First-principles data

Task: estimate the hybrid DFT (HSE06) result for Li8CeO6 (R-3).
Answer: calculated energy gap 4.6 eV

Task: estimate the hybrid DFT (HSE06) result for Fe2Sc2CP2 (C2/m, #12).
Answer: calculated energy gap 0.0 eV

Task: estimate the hybrid DFT (HSE06) result for W2Pr2O9 (P21/c, #14) (remark: 4f levels left out).
Answer: calculated energy gap 4.8 eV

Q: What does hybrid DFT (HSE06) give for VCrF5 (C2/c, #15)?
A: The calculated energy gap is 2.3 eV.

Task: estimate the hybrid DFT (HSE06) result for C2H5AgN2O5 (P21, #4).
Answer: calculated energy gap 4.1 eV

Task: estimate the hybrid DFT (HSE06) result for SnAgLiBr4 (Imma, #74).
Answer: calculated energy gap 3.4 eV

Task: estimate the hybrid DFT (HSE06) result for half-Heusler TiFeTe.
Answer: calculated energy gap 2.0 eV

Task: estimate the hybrid DFT (HSE06) result for CaAg2C2O6 (R-3, #148).
Answer: calculated energy gap 3.3 eV

Task: estimate the hybrid DFT (HSE06) result for Na4VSe4 (P42/nmc).
Answer: calculated energy gap 1.4 eV

Q: What does r²SCAN+rVV10 give for C16H20N2O2 (P21)?
A: The calculated energy gap is 3.7 eV.

Q: What does DFT (r2SCAN) give for Sn2Al3RhSc3 (P-62m, #189)?
A: The calculated energy gap is 0.0 eV.

Q: What does r²SCAN+rVV10 give for SrCaCdBiAs (Cmc21)?
A: The calculated energy gap is 0.6 eV.

Q: What does hybrid DFT (HSE06) give for Sc2Te3 (R-3m)?
A: The calculated energy gap is 1.1 eV.

Q: What does hybrid DFT (HSE06) give for NbSrRbS4 (P21/m, #11)?
A: The calculated energy gap is 3.1 eV.

Task: estimate the hybrid DFT (HSE06) result for PuSc2Ba3O9 (P-3m1, #164).
Answer: calculated energy gap 2.5 eV

Task: estimate the DFT (r2SCAN) result for Pd2Rh2Ce2LaSi4 (Immm, #71).
Answer: calculated energy gap 0.0 eV